Simulation summary

wurtzite gallium nitride (P6_3mc), (Mn_Ga–H_i) defect complex, net spin 3 μB at charge +2 and 4 μB at charge +1 | DD-r2SCAN (remark: the pair isn't bound at some charges; the carrier changes its orbital on the way; from an extrapolated curve; such barriers missed their lab check, and real ones can be far lower) | classical electron-capture energy barrier from the crossing of the configuration-coordinate curves, initial charge +2 2.35 eV
wurtzite AlN (P63mc), Cr on Al's site, net spin 1 μB at charge +2 and 2 μB at charge +1 | DD-r2SCAN (remark: such barriers missed their lab check, and real ones can be far lower) | classical hole-capture energy barrier from the crossing of the configuration-coordinate curves, initial charge +1 0.06 eV | hole capture barrier from Marcus theory (initial charge state +1) 0.06 eV
4H-silicon carbide (P6_3mc), (P_Si–V_Si) defect complex, on the hexagonal site of Si and the quasi-cubic site of Si, net spin 3 μB at charge 0 and 2 μB at charge -1, in a metastable form at charge -1 | r2SCAN (remark: the spin is unsure; such barriers missed their lab check, and real ones can be far lower) | classical electron-capture energy barrier from the crossing of the configuration-coordinate curves, initial charge 0 0.89 eV | Marcus activation energy for electron capture by the defect in charge state 0 0.78 eV | classical hole-capture energy barrier from the crossing of the configuration-coordinate curves, initial charge -1 1.46 eV | hole capture barrier from Marcus theory (initial charge state -1) 1.33 eV
A-type lanthanum oxide, N_O center, net spin 2 μB at charge +3 and 1 μB at charge +2 | HISS (remark: one charge is never the lowest (negative U); the host also self-traps holes; such barriers missed their lab check, and real ones can be far lower) | classical hole-capture energy barrier from the crossing of the configuration-coordinate curves, initial charge +2 0.08 eV | hole capture barrier from Marcus theory (initial charge state +2) 0.08 eV
beta-silicon nitride, (Hf_Si–O_i) defect complex, net spin 0 μB at charge 0 and 1 μB at charge -1 | DD-r2SCAN (remark: a lower electronic state was found; one charge is never the lowest (negative U); the carrier changes its orbital on the way; one vibration describes it poorly; from an extrapolated curve; such barriers missed their lab check, and real ones can be far lower) | classical electron-capture energy barrier from the crossing of the configuration-coordinate curves, initial charge 0 0.04 eV
monoclinic gallium oxide, (V_Ga–H_i) defect complex, on the Ga site with 4 O neighbours at a mean 1.84 Å, net spin 2 μB at charge 0 and 1 μB at charge -1, in a metastable form at charge 0 | DD-r2SCAN (remark: one charge is never the lowest (negative U); the spin is unsure; the carrier changes its orbital on the way; from an extrapolated curve; such barriers missed their lab check, and real ones can be far lower) | classical electron-capture energy barrier from the crossing of the configuration-coordinate curves, initial charge 0 0.67 eV
monoclinic ZrO2 (P21/c), N on O's site, on the O site with 3 Zr neighbours at a mean 2.09 Å, net spin 0 μB at charge +3 and 1 μB at charge +2, in a metastable form at charge +3 | r2SCAN (remark: one charge is never the lowest (negative U); a lower electronic state was found; such barriers missed their lab check, and real ones can be far lower) | classical electron-capture energy barrier from the crossing of the configuration-coordinate curves, initial charge +3 1.73 eV | Marcus activation energy for electron capture by the defect in charge state +3 2.42 eV
bixbyite In2O3 (Ia-3), Au on In's site, on the In site with 6 O neighbours at a mean 2.19 Å, net spin 1 μB at charge +1 and 0 μB at charge 0, in a metastable form at charge +1 | DD-r2SCAN (remark: one charge is never the lowest (negative U); such barriers missed their lab check, and real ones can be far lower) | classical electron-capture energy barrier from the crossing of the configuration-coordinate curves, initial charge +1 0.16 eV | Marcus activation energy for electron capture by the defect in charge state +1 0.26 eV
low quartz (silica), (As_Si–Zr_Si) defect complex, net spin 0 μB at charge +1 and 1 μB at charge 0 | HSE06 (remark: one charge is never the lowest (negative U); one vibration describes it poorly; such barriers missed their lab check, and real ones can be far lower) | classical hole-capture energy barrier from the crossing of the configuration-coordinate curves, initial charge 0 0.34 eV | hole capture barrier from Marcus theory (initial charge state 0) 0.21 eV
bixbyite yttrium oxide, Bi_Y center, on the Y site with 6 O neighbours at a mean 2.28 Å, net spin 0 μB at charge +2 and 1 μB at charge +1 | HISS (remark: one charge is never the lowest (negative U); from an extrapolated curve; such barriers missed their lab check, and real ones can be far lower) | classical electron-capture energy barrier from the crossing of the configuration-coordinate curves, initial charge +2 1.11 eV
wurtzite ZnO (P63mc), Ag on Zn's site next to a vacancy of Zn, net spin 1 μB at charge 0 and 0 μB at charge -1 | r2SCAN (remark: depends on the cell's size; from an extrapolated curve; such barriers missed their lab check, and real ones can be far lower) | classical electron-capture energy barrier from the crossing of the configuration-coordinate curves, initial charge 0 0.66 eV
rutile TiO2 (P42/mnm), Fe on Ti's site, net spin 4 μB at charge 0 and 5 μB at charge -1 | HISS (remark: a lower electronic state was found; depends on the cell's size; the host also self-traps holes; such barriers missed their lab check, and real ones can be far lower) | classical hole-capture energy barrier from the crossing of the configuration-coordinate curves, initial charge -1 0.05 eV | hole capture barrier from Marcus theory (initial charge state -1) 0.06 eV
zinc-blende gallium arsenide, Cu_Ga center, net spin 2 μB at charge 0 and 1 μB at charge -1 | HISS (remark: from an extrapolated curve; such barriers missed their lab check, and real ones can be far lower) | classical hole-capture energy barrier from the crossing of the configuration-coordinate curves, initial charge -1 0.07 eV
α-Al2O3 (R-3c), N on O's site, net spin 0 μB at charge +1 and 1 μB at charge 0 | r2SCAN (remark: the spin is unsure; a lower electronic state was found; one vibration describes it poorly; such barriers missed their lab check, and real ones can be far lower) | classical hole-capture energy barrier from the crossing of the configuration-coordinate curves, initial charge 0 0.34 eV
B1 magnesium oxide, Hg_Mg center, net spin 0 μB at charge 0 and 1 μB at charge -1 | HSE06 (remark: such barriers missed their lab check, and real ones can be far lower) | classical electron-capture energy barrier from the crossing of the configuration-coordinate curves, initial charge 0 0.02 eV | Marcus activation energy for electron capture by the defect in charge state 0 0.02 eV
ferroelectric orthorhombic hafnium oxide, W_Hf center, net spin 1 μB at charge -3 and 0 μB at charge -4 | HISS (remark: such barriers missed their lab check, and real ones can be far lower) | classical electron-capture energy barrier from the crossing of the configuration-coordinate curves, initial charge -3 0.06 eV | Marcus activation energy for electron capture by the defect in charge state -3 0.05 eV
silicon-I, (N_Si–Sn_Si) defect complex, net spin 0 μB at charge +1 and 1 μB at charge 0 | HSE06 (remark: such barriers missed their lab check, and real ones can be far lower) | classical hole-capture energy barrier from the crossing of the configuration-coordinate curves, initial charge 0 0.13 eV
HfZrO4 (HZO) (Pc), La_Zr center, net spin 3 μB at charge +2 and 2 μB at charge +1 | DD-r2SCAN (remark: the same atoms are lower as another defect; the spin is unsure; the host also self-traps holes; from an extrapolated curve; such barriers missed their lab check, and real ones can be far lower) | classical hole-capture energy barrier from the crossing of the configuration-coordinate curves, initial charge +1 0.03 eV | hole capture barrier from Marcus theory (initial charge state +1) 0.04 eV
3C-gallium phosphide, H_i center, net spin 1 μB at charge 0 and 0 μB at charge -1, in a metastable form at charge 0 | DD-r2SCAN (remark: one charge is never the lowest (negative U); from an extrapolated curve; such barriers missed their lab check, and real ones can be far lower) | classical hole-capture energy barrier from the crossing of the configuration-coordinate curves, initial charge -1 0.11 eV
Si2N2O (Cmc21), P on Si's site, net spin 0 μB at charge +1 and 1 μB at charge 0 | HISS (remark: one charge is never the lowest (negative U); the carrier changes its orbital on the way; from an extrapolated curve; such barriers missed their lab check, and real ones can be far lower) | classical electron-capture energy barrier from the crossing of the configuration-coordinate curves, initial charge +1 0.17 eV | Marcus activation energy for electron capture by the defect in charge state +1 0.18 eV | hole capture barrier from Marcus theory (initial charge state 0) 1.00 eV
alpha-germanium, (P_Ge–Sb_Ge) defect complex, net spin 0 μB at charge +2 and 1 μB at charge +1 | HISS (remark: one charge is never the lowest (negative U); the pair isn't bound at some charges; from an extrapolated curve; such barriers missed their lab check, and real ones can be far lower) | classical electron-capture energy barrier from the crossing of the configuration-coordinate curves, initial charge +2 0.08 eV | Marcus activation energy for electron capture by the defect in charge state +2 0.02 eV | hole capture barrier from Marcus theory (initial charge state +1) 0.12 eV
InGaZnO4 (IGZO) (P2/m), (Ga_Zn–O_i) defect complex, with its cations ordered, net spin 1 μB at charge 0 and 0 μB at charge -1 | DD-r2SCAN (remark: one charge is never the lowest (negative U); such barriers missed their lab check, and real ones can be far lower) | classical electron-capture energy barrier from the crossing of the configuration-coordinate curves, initial charge 0 0.00 eV | Marcus activation energy for electron capture by the defect in charge state 0 0.00 eV | classical hole-capture energy barrier from the crossing of the configuration-coordinate curves, initial charge -1 0.38 eV | hole capture barrier from Marcus theory (initial charge state -1) 0.07 eV
zinc-blende SiGe, (B_Si–V_Si) defect complex, an ordered alloy, net spin 1 μB at charge 0 and 2 μB at charge -1 | HISS (remark: the spin is unsure; from an extrapolated curve; such barriers missed their lab check, and real ones can be far lower) | classical hole-capture energy barrier from the crossing of the configuration-coordinate curves, initial charge -1 0.37 eV
ZnTe (zinc telluride) (F-43m), Ge_Zn center, net spin 0 μB at charge +2 and 1 μB at charge +1 | r2SCAN (remark: from an extrapolated curve; such barriers missed their lab check, and real ones can be far lower) | classical electron-capture energy barrier from the crossing of the configuration-coordinate curves, initial charge +2 1.46 eV